Computed values

According to ωB97M-V/C-PCM//B3LYP-D4, the wet-etch reaction in which aqueous HF$_2$⁻ cleaves the Si-O bond of SiF$_3$-OPO(OH)$_2$ (a molecular model of phosphosilicate glass) (microsolvated by 3 extra waters, 1 mol/L etchant, associative route) (remark: this method missed its lab check) has a Gibbs energy of the product complex relative to the separated reactants (25 °C) of -103.8 kJ/mol. According to r2SCAN-D4/SMD//B3LYP-D4, the aqueous-phase peracetic acid oxidation of the Si-Sn bond in a Si(OH)$_3$-SnH$_3$ cluster representing SiGeSn (stepwise oxidative pathway, 1 M etchant, 3 added explicit waters) (remark: this method missed its lab check) has a Gibbs energy of the product complex relative to the separated reactants (25 °C) of -454.7 kJ/mol. At the ωB97M-V/SMD//B3LYP-D4 level, the aqueous cleavage of the Si-O bond of SiF3-OSiH3 (a cluster model of SiO2) by water (helped by H3PO4) (3 further explicit waters, etchant at 1 mol/L, associative path) (remark: this method missed its lab check) shows a Gibbs energy of the product complex relative to the separated reactants (25 °C) of 31.1 kJ/mol. At the DLPNO-CCSD(T)/CBS//B3LYP-D4 plus ωB97M-V/SMD solvation level, the aqueous cleavage of the Si-Si bond of Si(SiH3)(PH2)(OH)-SiH3 (a cluster model of silicon with phosphorus) by OH⁻ (microsolvated by 3 extra waters, 1 mol/L etchant, associative route) (remark: this method missed its lab check) shows a Gibbs energy of the product complex relative to the separated reactants (25 °C) of -103.3 kJ/mol. At the r2SCAN-D4/SMD//B3LYP-D4 level, the aqueous cleavage of the Si-O bond of Si(OH)-O at a corner of the prism Si6O9, on the edge between its two triangles, whose other corners bear H (a cluster model of SiO2) by water (helped by H3PO4) (microsolvated by 3 extra waters, 1 mol/L etchant, associative route) (remark: this method missed its lab check) shows a Gibbs energy of the product complex relative to the separated reactants (25 °C) of 29.0 kJ/mol. According to ωB97M-V/C-PCM//B3LYP-D4, the aqueous cleavage of the Si-N bond of Si(OH)3-NH2 (a cluster model of silicon nitride) by water (helped by NH4⁺) (3 further explicit waters, etchant at 1 mol/L, associative path) (remark: this method missed its lab check) has a Gibbs energy of the product complex relative to the separated reactants (25 °C) of -27.0 kJ/mol. At the LC-ωPBE-D3(BJ)/SMD//B3LYP-D4 level, the aqueous oxidation of the Si-Si bond of Si(OH)3-SiH3 (a cluster model of silicon) by H2O2 with HCl (3 further explicit waters, etchant at 1 mol/L, its parts already together, multistep oxidation) (remark: this method missed its lab check) shows a Gibbs energy of the product complex relative to the separated reactants (25 °C) of -530.6 kJ/mol. At the LC-ωPBE-D3(BJ)/SMD//B3LYP-D4 level, Ge-Si bond oxidation in an aqueous medium with H$_2$O$_2$ as the oxidizing agent (SiGe represented by a Ge(SiH$_3$)(OH)$_2$-SiH$_3$ cluster) (stepwise oxidative pathway, 1 M etchant, 3 added explicit waters) (remark: this method missed its lab check) shows a Gibbs energy of the product complex relative to the separated reactants (25 °C) of -435.4 kJ/mol. According to ωB97M-V/C-PCM//B3LYP-D4, the Si-Si bond-breaking attack of OH⁻(aq) on the Si(OH)$_2$F-SiH$_3$ cluster model of silicon (microsolvated by 3 extra waters, 1 mol/L etchant, associative route) (remark: this method missed its lab check) has a Gibbs energy of the product complex relative to the separated reactants (25 °C) of -136.8 kJ/mol. According to ωB97M-V/SMD//B3LYP-D4, HF attack on a SiH$_2$(OH)-SnH$_3$ cluster representing SiGeSn with Si–Sn bond rupture in aqueous medium (microsolvated by 3 extra waters, 1 mol/L etchant, associative route) (remark: this method missed its lab check) has a Gibbs energy of the product complex relative to the separated reactants (25 °C) of -81.2 kJ/mol. According to LC-ωPBE-D3(BJ)/SMD//B3LYP-D4, the aqueous oxidation of the Ge-Ge bond of GeF3-GeH3 (a cluster model of germanium) by peracetic acid (3 further explicit waters, etchant at 1 mol/L, multistep oxidation) (remark: this method missed its lab check) has a Gibbs energy of the product complex relative to the separated reactants (25 °C) of -377.2 kJ/mol. According to ωB97M-V/C-PCM//B3LYP-D4, the Al-O bond-breaking step in the wet etch of Al(OH)$_2$(H$_2$O)-OSi(OH)$_3$ (cluster model of Al silicate) by aqueous HF with H$_3$O⁺ (route starting with metal binding of the new group, in 1 M pre-associated etchant with 3 extra explicit solvent waters) (remark: this method missed its lab check; includes the metal's uptake of water; the metal may hold too few waters; forms with a further bridge, which can be much lower, were left out) has a Gibbs energy of the product complex relative to the separated reactants (25 °C) of -38.7 kJ/mol. According to r2SCAN-D4/SMD//B3LYP-D4, the aqueous cleavage of the In-O bond of In(OH)2(H2O)-OSi(OH)3 (a cluster model of a silicate of In) by F⁻ (3 further explicit waters, etchant at 1 mol/L, a path on which the metal first binds the new group) (remark: this method missed its lab check; includes the metal's uptake of water; the metal may hold too few waters; forms with a further bridge, which can be much lower, were left out) has a Gibbs energy of the product complex relative to the separated reactants (25 °C) of -29.2 kJ/mol. At the ωB97M-V/SMD//B3LYP-D4 level, OH⁻-induced splitting of GeH(OH)$_2$-SiH$_3$ (SiGe model cluster) at its Ge–Si bond under aqueous conditions (microsolvated by 3 extra waters, 1 mol/L etchant, associative route) (remark: this method missed its lab check) shows a Gibbs energy of the product complex relative to the separated reactants (25 °C) of -23.9 kJ/mol. At the DLPNO-CCSD(T)/CBS//B3LYP-D4 plus ωB97M-V/SMD solvation level, OH⁻-induced splitting of SiH$_3$-SnH$_3$ (SiGeSn model cluster) at its Si–Sn bond under aqueous conditions (microsolvated by 3 extra waters, 1 mol/L etchant, associative route) (remark: this method missed its lab check; a structure keeps a stray imaginary mode) shows a Gibbs energy of the product complex relative to the separated reactants (25 °C) of -59.1 kJ/mol. According to PBE0-D3(BJ)/SMD//B3LYP-D4, H$_3$PO$_4$ attack on a Si(OSiH$_3$)$_3$-OH cluster representing SiO$_2$ with Si–O bond rupture in aqueous medium (microsolvated by 3 extra waters, 1 mol/L etchant, associative route) (remark: this method missed its lab check) has a Gibbs energy of the product complex relative to the separated reactants (25 °C) of 5.7 kJ/mol.